[harmonic transition-state theory on optB88-vdW//rev-vdW-DF2] loss of one H atom from adsorbed CH2NC(CH3)NCH to the Al/Ru-terminated RuAl(110) surface, leaving CHNC(CH3)NCH* and H* (remark: the same calculation in rev-vdW-DF2 missed its lab check on barriers): log10 of the forward rate constant in s⁻¹ at 200 °C = 11.0, log10 of the forward rate constant in s⁻¹ at 300 °C = 11.4, log10 of the forward rate constant in s⁻¹ at 400 °C = 11.7, lg(k_rev/s⁻¹) at 300 °C, site-normalised, unit coverages = 8.3
[LDA on r2SCAN+rVV10 geometries] a free-standing (001) film of 6 cation layers cut from monoclinic (P21/c) ZrO2, 2×1 cell, bare, doped with 1 Ca for Zr and 1 O vacancy per 54 Å² cell, dopants in the second cation layer (remark: not checked against measurements; includes a move of the O vacancy to the surface): dopant solution energy per Ca atom, rock-salt CaO consumed and monoclinic ZrO2 released = 0.372 eV per Ca, doping-induced shift of the dopant-side vacuum level relative to the far-side vacuum level = -1.07 eV
[transition-state theory on HSE06-D3(BJ)//r2SCAN+rVV10 with a ωB97M-V cluster correction] Si(100)-(2×1) surface with one NH2 and one H per dimer (all NH2 on the same side of the dimer row), etch step (*Si)2(*SiH)Si(NH2) + HF(g) + H2O(g) → (*Si)(*SiH)SiF(NH2) + *SiH + H2O(g) (HF breaking the Si-Si back bond, with H2O as the proton's relay), 1.18 nm² slab model (remark: r2SCAN+rVV10 missed its lab check on barriers): log10 of the rate constant in s⁻¹ for reaction from the adsorbed state at 25 °C = -23.9, log10 of the rate constant in s⁻¹ for reaction from the adsorbed state at 250 °C = -8.1, log10 of the rate constant in s⁻¹ for reaction from the adsorbed state at 600 °C = 0.4
[rev-vdW-DF2] pristine NiAl(110), ordered monolayer of the sulfonic acid C18H38O3S (R-SO3H → RSO3* + ½ H2, R = octadecyl) (remark: this kind of calculation missed its lab check): packing density with the lower energy per molecule (3.46 vs. 4.33) = 4.33 molecules/nm²
[transition-state theory with Eckart tunneling on CCSD(T)//ωB97X-D3(BJ)] gas-phase conversion of Sn(CH3)4 to Sn(SiH3)(CH3)3 via silylation by Si2H6 with release of SiH3CH3 (remark: not checked against measurements; its basis overbinds saddles with such heavy atoms, so the barrier is probably too low): decadic logarithm of the reaction rate constant in cm³ per molecule per second at 100 °C in the high-pressure limit = -55.1, decadic logarithm of the reaction rate constant in cm³ per molecule per second at 200 °C in the high-pressure limit = -46.5, decadic logarithm of the reaction rate constant in cm³ per molecule per second at 300 °C in the high-pressure limit = -40.9, decadic logarithm of the reaction rate constant in cm³ per molecule per second at 400 °C in the high-pressure limit = -37.0
[transition-state theory on PBEsol] single Hf atom adsorbed at the B step edge (triangular microfacet) of Rh(111) (remark: the same calculation in r2SCAN+rVV10 missed its lab check on barriers; the prefactor is assumed, and may be tenfold off): rate constant k(25 °C) per path for descent of the step by the exchange mechanism = 4.9e+06 s⁻¹, rate constant k(100 °C) per path for descent of the step by the exchange mechanism = 6.4e+07 s⁻¹, rate constant k(250 °C) per path for descent of the step by the exchange mechanism = 1.2e+09 s⁻¹, rate constant k(400 °C) per path for descent of the step by the exchange mechanism = 6.1e+09 s⁻¹
[HSE06] zircon-type hafnium silicate, Mg_Si defect: nearest-neighbour distance d_NN of Mg (neighbour: O), charge +2 = 1.85 Å, off-center displacement of Mg (charge state +2) = 1.67 Å, nearest-neighbour distance d_NN of Mg (neighbour: O), charge +1 = 1.82 Å, off-center displacement of Mg (charge state +1) = 1.55 Å, nearest-neighbour distance d_NN of Mg (neighbour: O), charge -2 = 1.84 Å, off-center displacement of Mg (charge state -2) = 0.00 Å
[LAK on r2SCAN geometries] amorphous In-Ga oxide (In:Ga = 1:5), Ga atom (bonded to 4 O; 3.41 Å from the defect) at an O vacancy holding one H (charge -1; as H on metal; the missing O was bonded to 1 In and 2 Ga; nearest metals Ga at 1.8 Å, In at 2.1 Å, Ga at 2.1 Å, Ga at 3.4 Å and Ga at 3.6 Å) (remark: such values missed their lab check; a learned potential made the glass; metals trap two of the electrons, and in HSE06 such forms are almost never as stable as charge +1): ⁷¹Ga C_Q = -21.5 MHz
[r2SCAN+rVV10] hydroxylated α-cristobalite SiO2(101) (single silanols, 4.9 OH/nm²), reaction La-O-H* + Sn(NMe2)4 → La-O-Sn(NMe2)3* + HNMe2 (next cycle's ligand exchange; following O-H* + LaCp3 → O-La(C5H5)2* + CpH and then O-La(C5H5)2* + H2O → O-La(C5H5)(OH)* + CpH and then O-La(C5H5)(OH)* + H2O → O-La(OH)2* + CpH; the grafted La is bonded to two O and two OH of the surface), lateral cell size 1.63 nm² (remark: not checked against measurements; the reference surface relaxed to a lower form; the starting fragment isn't quite the equation's): reactant adsorption energy (negative if bound) = -1.99 eV, reaction energy from separated reactants to separated products = -1.31 eV, reaction energy ΔE_r before product desorption, referenced to the separated reactants = -2.24 eV, energy cost of releasing the product molecule from the surface into the gas phase = 0.93 eV
[BEEF-vdW on rev-vdW-DF2 geometries] pristine AlN(10-10), ordered monolayer of the phosphonic acid C6H7O3P (R-PO(OH)2 → RPO3H* + H*, R = phenyl, H* on a surface anion), surface density 3.24 molecules per nm², 1 in each cell (remark: this kind of calculation missed its lab check; such changes were mostly too negative; protons moved, so the layer isn't quite the equation's product): coating-induced vacuum level shift without band bending = 0.88 eV
[r²SCAN] polar orthorhombic (Pca21) HfO2 with Ca on 6.25% of the cation sites and Nb on 12.5% of the cation sites, zero stress, single Hf26Nb4Ca2O64 SQS, single domain, axis 1 ∥ long axis, axis 3 ∥ P (fluorite reference) (remark: not checked against measurements; linear only in small strains): elastic constant C44 = 81 GPa, elastic constant C55 = 74 GPa, elastic constant C66 = 119 GPa
[r2SCAN+rVV10] InN (0001) face covered with adsorbed hydrogen, reaction B(C2H5)3(g) + H* → B(C2H5)2* + C2H6(g) (exchange with a surface group; the molecule's C atom bonds to the surface group's H atom, and the rest of the molecule stays on the surface) at a surface In atom, H-covered to 0.75 monolayer, 1.30 nm² periodic surface cell (remark: not checked against measurements): adsorption energy before reaction (negative if bound) = -0.72 eV, reaction energy from separated reactants to separated products = -0.27 eV, energy of the adsorbed products relative to the separated reactants, before desorption = -0.45 eV, E_des (product) = 0.19 eV
[r²SCAN] amorphous oxide of In and Ga in the atomic ratio 2:1, O atom (bonded to 4 In; 2.91 Å from the defect) at interstitial H (charge -1; as H on metal; nearest metals In at 1.8 Å, In at 2.3 Å, Ga at 2.5 Å, In at 3.2 Å and Ga at 3.5 Å) (remark: such values missed their lab check; a learned potential made the glass; usually not the lowest form at this charge): electric quadrupole coupling constant C_Q of the O-17 nucleus = -1.25 MHz, asymmetry parameter η of the electric field gradient tensor = 0.41
[PBEsol on HSE06 geometries] rutile SnO2 (space group P42/mnm), Pd on Sn's site, charge -1, spin 1/2, about C2h symmetry, nucleus: O with 1 Pd at 2.03 Å and 2 Sn at 2.05 Å, 2.03 Å from the atom with the most spin, mean of 2 alike: isotropic part of the ¹⁷O hyperfine tensor = -35.3 MHz, axial component of the ¹⁷O hyperfine tensor, (A∥ − A_iso)/2 = -2.25 MHz, ¹⁷O C_Q = 8.12 MHz, ∫(ρ↑ − ρ↓) dV over the atom's Voronoi cell = 0.016 electrons
[LDA on r2SCAN+rVV10 geometries] shorted metal-ferroelectric-metal structure of Pca2_1 Hf0.5Zr0.5O2(001) with O-terminated RuO2(100) as top and bottom electrodes, 8 cation planes thick, ordered alloy, rutile RuO2 strained to fit the film, abrupt single-domain model, polarization counted from cubic fluorite, with 1/2 H added for each outermost cation at its top interface (remark: not checked against measurements; an electrode reconstructed; an energy is sensitive to spin): E_up − E_down per unit area = 0.36 J m-2
[HSE06] bromellite (beryllium oxide), B_Be defect, total magnetization (μB): 0 for q = -1, 1 for q = -2 (remark: it has rearranged away from the named sites; one charge is never the lowest (negative U); from an extrapolated curve; such barriers missed their lab check, and real ones can be far lower): electron capture barrier from Marcus theory (initial charge state -1) = 0.48 eV, Marcus-theory energy barrier to hole capture, initial charge -2 = 2.35 eV
[HSE06] N_O-F complex near the a-Al2O3/a-InGaZnO4 interface, in the amorphous InGaZnO4, 0.2 Å away from interface 1 (remark: one site in one model; the glass itself may hold the carrier; includes a wider rearrangement of the stack; its depth differs with its charge; this method missed its lab check): trap energy E_T − E_V for the +4/-1 transition, with respect to the a-InGaZnO4 valence band = 2.45 eV, trap energy E_T − E_V for the +4/-2 transition, with respect to the a-InGaZnO4 valence band = 2.43 eV
[PBEsol on HSE06 geometries] monoclinic zirconium dioxide, H_i-Ca_Zr, charge 0, spin 1/2, about C1 symmetry, nucleus: Zr with 7 O at 2.07 to 2.23 Å, 3.56 Å from the atom with the most spin, mean of 2 alike (remark: this charge is never the stable one; the isotropic part is numerically unsure by about 3 MHz; the isotropic part lacks core polarization): ⁹¹Zr Fermi contact term A_iso = 4.34 MHz
[CCSD(T)//ωB97X-D3(BJ)] the gas-phase ligand exchange Si(OCH3)4 + AlCl3 → SiCl(OCH3)3 + Al(CH3O)Cl2 (remark: not checked against measurements): enthalpy of reaction at 298 K = 27.6 kJ/mol
[binary-encounter-Bethe (BEB) theory on G0W0 levels//ωB97X-D3(BJ)] gaseous InCl2(NMe2), name: dichloro(dimethylamido)indium (remark: not checked against measurements): energy of the electron-impact ionisation cross-section maximum = 74 eV
[r²SCAN] amorphous In-Ga-Zn oxide (In:Ga:Zn = 3:2:1), O atom (bonded to 1 In, 1 Ga and 1 Zn; 3.31 Å from the defect) at interstitial H (charge -1; as H on metal; nearest metals Zn at 1.7 Å, In at 2.0 Å, Ga at 3.0 Å, In at 3.3 Å and Zn at 3.4 Å) (remark: not checked against measurements; a learned potential made the glass; usually not the lowest form at this charge; includes a lasting rearrangement of the glass; without the cell's charged background, about 0.2 eV higher per unit of positive charge; with the core hole its sign may differ): O 1s binding energy shift without final-state effects, relative to the O average in the defect-free film = -0.24 eV, initial-state contribution to the O 1s binding energy shift, referenced to the same atom with no defect present = -0.07 eV
[rev-vdW-DF2] NiCp(NO) adsorbed on Si-terminated NiSi2(111) precovered with 7.8 H per nm², 1.15 nm² cell (remark: the layer rearranges into a higher form than its reference, and a lower one may exist): smallest bond length between Ni of the adsorbate and Si of the surface = 2.19 Å, smallest bond length between N of the adsorbate and Si of the surface = 1.81 Å, smallest bond length between N of the adsorbate and Ni of the surface = 2.02 Å, smallest bond length between O of the adsorbate and Si of the surface = 1.72 Å, longest Ni-C bond length in the adsorbate = 2.17 Å, length of the longest C-C bond within the adsorbed species = 1.44 Å
[LAK + defect scattering theory] Al5Mo (space group R-3c), interstitial C next to a vacancy of Al, vacancy on the 18e Al site, in a hole beside the vacant site (remark: not checked against measurements): isotropic average of the dilute-limit defect resistivity per at.% = 42.7 μΩ cm per at.%
[r2SCAN+rVV10] amorphous porous organosilicate (SiCOH) with a 2:3 molar ratio of methyl groups to silicon (Si27C18O45H54 structural model), reaction Si-CH3 + CH3OH → Si-OCH3 + CH4 of one molecule with one Si-CH3 bond, at the bond giving the lowest saddle point located (remark: barely checked against measurements; the glass is a bond-switching model; probably about 0.2 eV too low, to judge by coupled cluster on molecules): E_a (from the molecule's lowest state next to the bond) = 2.04 eV
[PBEsol on rescaled r2SCAN geometries] hexagonal zirconium (space group No. 194), diffusion of interstitial boron (remark: the same calculation in r2SCAN missed its lab check on diffusivities): classical (001) in-plane migration barrier (no ZPE) = 1.25 eV, ZPE-corrected (001) in-plane migration barrier (ZPE from r2SCAN) = 1.21 eV
[rev-vdW-DF2] reaction Ni(acac)2* → Ni(CH3C(O)CHC(CH2)O)(acac)* + H* on Ni/Si-terminated NiSi(111) precovered with 1.3 acac per nm², 1.54 nm² cell, acac: acetylacetonate (remark: this method missed its lab check on clean surfaces' barriers): activation energy from the adsorbed reactant = 1.16 eV, saddle-point energy with respect to the gaseous reactant = -0.60 eV
[r²SCAN] wurtzite gallium nitride, Fe_Ga-B_Ga, total magnetization (μB): 5 for q = 0, 4 for q = -1 (remark: such barriers missed their lab check, and real ones can be far lower): classical e⁻ capture barrier (CCD curve crossing, q_initial = 0) = 0.10 eV, electron capture barrier from Marcus theory (initial charge state 0) = 0.10 eV, classical hole capture barrier at charge -1 from the configuration coordinate diagram = 1.90 eV, Marcus-theory energy barrier to hole capture, initial charge -1 = 1.82 eV
[RPBE//r2SCAN+rVV10] fluorinated anatase TiO2(001), with 4.7 terminal F per nm², etch step *TiF + *O + HF(g) + HF(g) → *TiF-F + *O-H + HF(g) (HF splitting its H-F bond over TiF and O, with a second HF as the proton's relay), 1.28 nm² cell (remark: not checked against measurements; a higher saddle may lie on the way; the saddle covers only a later part of the step): activation energy from an intermediate = 0.48 eV, transition-state energy vs. reactants at infinite separation = 0.13 eV, largest cumulative energy rise from any state to a later one on the reaction and desorption pathway = 0.48 eV
[HSE06] monoclinic HfO2 (space group P21/c), Ba on Hf's site next to a vacancy of O, charge +1, spin 1/2, on the O site with 3 Hf at a mean 2.08 Å, about C1 symmetry, nucleus: Hf with 7 O at 2.02 to 2.32 Å, 4.81 Å from the atom with the most spin (remark: this charge is never the stable one): ∫(ρ↑ − ρ↓) dV over the atom's Voronoi cell = 0.000 electrons
[HSE06] beta-silicon nitride (space group No. 176), Ge_Si-B_Si, minimum-energy configuration at every charge state (remark: not checked against measurements): defect relaxation volume in charge state -1 at E_F = E_VBM = -3.1 Å^3, relaxation volume for q = -1, E_F at the CBM = -5.3 Å^3, strain derivative of the defect formation energy, dE_f/dε, for biaxial tension in the (001) plane, q = -1, E_F at the VBM = 85 meV/%, dE_f/dε for uniaxial stress ∥ [100] (ε > 0 in tension, q = -1, E_F = E_VBM, min. over orientations) = 19 meV/%, formation energy change per unit tensile strain under [100] uniaxial stress, highest value over orientations, q = -1, E_F at the valence band maximum = 32 meV/%
[G0W0@ωB97X-D3(BJ)//ωB97X-D3(BJ)] gaseous BCpCl2, name: dichloro(cyclopentadienyl)borane: E_B of occupied level 13 (numbered from the HOMO, degenerate levels grouped) = 18.1 eV, E_B of occupied level 14 (numbered from the HOMO, degenerate levels grouped) = 18.6 eV
[LDA] an α-In2Se3-type monolayer of AlInSe2Te (Se-Al-Te-In-Se from the bottom), the polar form is the one with its fourfold metal below, in the reversed form with its fourfold metal above, on the polar form's lattice (remark: not checked against measurements; the polar form is unstable): theoretical bandgap energy = 0.5 eV